First-principles data

Q: What does HSE give for the point defect Au<sub>Cu</sub> (site 2 of 3) in AgCu<sub>5</sub> (Cmmm) (1 of 30 replaced)?
A: The D(E) averaged from about 0.4 eV below to about 0.4 eV above E<sub>F</sub> is 0.235 states/eV per atom.

Task: estimate the GGA-PBEsol result for the point defect Pd<sub>Cu</sub>[0] in Pd<sub>6</sub>NiCu (C2/m) (32-atom simulation cell).
Answer: D(E) averaged from about 0.4 eV below to about 0.4 eV above E<sub>F</sub> 1.473 states/eV per atom, spin polarization around the Fermi energy -26.96 %, cell spin magnetic moment 9.12 μB and largest atomic spin magnetic moment 0.907 μB

Task: estimate the HSE result for the point defect Pt<sub>Pd</sub> (next to 2 Co, 5 Ni and 5 Pd) in Co<sub>2</sub>Pd<sub>3</sub>Ni<sub>3</sub> (Cm) (1 of 9 replaced).
Answer: D(E) averaged from about 0.4 eV below to about 0.4 eV above E<sub>F</sub> 0.287 states/eV per atom, spin polarization around the Fermi energy -26.62 %, cell spin magnetic moment 25.09 μB and largest atomic spin magnetic moment 2.297 μB

Task: estimate the rMS-RPBEl result for the point defect N<sub>O</sub> (site 11 of 12) in Fe<sub>9</sub>Al<sub>15</sub>O<sub>32</sub> (C2/m) (1 of 32 replaced) (remark: not the ground state).
Answer: D(E) averaged from about 0.4 eV below to about 0.4 eV above E<sub>F</sub> 0.219 states/eV per atom, spin polarization around the Fermi energy -99.11 %, cell spin magnetic moment 38 μB and largest atomic spin magnetic moment 3.826 μB

Q: What does GGA-PBEsol give for Sr<sub>3</sub>Sn<sub>4</sub>Sb (I4/mcm)?
A: The D(E) averaged from about 0.4 eV below to about 0.4 eV above E<sub>F</sub> is 0.490 states/eV per atom.

Task: estimate the BEEF-vdW result for TiWCo<sub>8</sub>Al<sub>2</sub> (P3m1).
Answer: D(E) averaged from about 0.4 eV below to about 0.4 eV above E<sub>F</sub> 1.319 states/eV per atom, spin polarization around the Fermi energy -25.81 % and largest atomic spin magnetic moment 1.389 μB

Task: estimate the LDA result for the point defect Sb<sub>S</sub> (site 7 of 10) in HfZr<sub>3</sub>NbS<sub>10</sub> (P3m1) (1 of 30 replaced).
Answer: D(E) averaged from about 0.4 eV below to about 0.4 eV above E<sub>F</sub> 0.291 states/eV per atom

Q: What does r²SCAN give for HfTi<sub>3</sub>W<sub>4</sub>As<sub>8</sub> (Cm)?
A: The D(E) averaged from about 0.4 eV below to about 0.4 eV above E<sub>F</sub> is 0.400 states/eV per atom and the ΔE<sub>mix</sub> vs. Pmc21 TiWAs<sub>2</sub> and Pmc21 HfWAs<sub>2</sub> is 5.514 meV/atom.